Simulation summary

At the r²SCAN+rVV10 level, GaN(10-10), with one F on each top Ga and one H on each top N, after replacing 2.0 N per nm² by 3 F each (0.99 nm² cell) (remark: a rebuilt layer, which a real surface needn't reach) shows a number of broken back bonds in the cell of 1.
According to r²SCAN+rVV10, bixbyite-type Y₂O₃(111) prehydroxylated with 3.1 OH/nm² in bridge sites, after uptake of 0.5 HCl/nm² (periodic surface cell, 1.94 nm² in area) has a number of broken back bonds in the cell of 0.
According to r²SCAN+rVV10, Ge(100)-(2×1), with one Cl on each dimer atom, after replacing 6.3 Cl per nm² by F (1.28 nm² cell) has a number of broken back bonds in the cell of 0.
At the r²SCAN+rVV10 level, initially bare Ag(111), after adsorbing 13.9 F per nm² (0.86 nm² cell) (remark: a rebuilt layer, which a real surface needn't reach) shows a number of broken back bonds in the cell of 29.
According to r²SCAN+rVV10, initially bare (111)-oriented Cu₂O after a surface uptake of 14.5 × 10¹⁴ HCl/cm² (periodic surface cell, 1.24 nm² in area) (remark: a rebuilt layer, which a real surface needn't reach) has a number of broken back bonds in the cell of 51.
According to r²SCAN+rVV10, S-covered (3.8 per nm²) rearranged C54-TiSi₂(001), starting from the bare surface (periodic surface cell, 1.57 nm² in area) (remark: a rebuilt layer, which a real surface needn't reach) has a number of broken back bonds in the cell of 19.
According to r²SCAN+rVV10, diamond(100)-(2×1), with one H on each dimer atom, after replacing 7.9 H per nm² by F (1.01 nm² cell) has a number of broken back bonds in the cell of 0.
According to r²SCAN+rVV10, a rearranged form of bare monoclinic ZrO2(001), after replacing 2.8 O per nm² by S (1.07 nm² cell) has a number of broken back bonds in the cell of 0.
According to r²SCAN+rVV10, initially bare 4H-SiC(11-20), after adsorbing 3.7 HBr per nm² (1.07 nm² cell) has a number of broken back bonds in the cell of 0.
At the r²SCAN+rVV10 level, a rearranged form of fluorinated monoclinic HfO2(-111), with F, after adsorbing 4.6 HF per nm² (1.31 nm² cell) (remark: a rebuilt layer, which a real surface needn't reach) shows a number of broken back bonds in the cell of 11.
According to r²SCAN+rVV10, a hydroxylated tetragonal SrTiO₃(001) surface with SrO termination in reconstructed form, carrying OH that bridge two Sr and lattice OH, after 0.8 OH per nm² were exchanged for Cl (periodic surface cell, 1.21 nm² in area) has a number of broken back bonds in the cell of 0.
At the r²SCAN+rVV10 level, W(110) slab, initially bare, with I surface coverage of 10.6 atoms per square nanometre (periodic surface cell, 0.85 nm² in area) (remark: a rebuilt layer, which a real surface needn't reach) shows a number of broken back bonds in the cell of 5.
At the r²SCAN+rVV10 level, H/Si₀.₅Ge₀.₅(100)-p(2×2) (buckled dimers) at 6.5 H nm⁻², from the clean surface (periodic surface cell, 1.23 nm² in area) (remark: one random arrangement of the alloy) shows a number of broken back bonds in the cell of 0.
According to r²SCAN+rVV10, Ru(101̄0) slab, initially bare, with N surface coverage of 17.4 atoms per square nanometre (periodic surface cell, 0.92 nm² in area) (remark: a rebuilt layer, which a real surface needn't reach; r2SCAN+rVV10's magnetism here may be an artefact) has a number of broken back bonds in the cell of 40.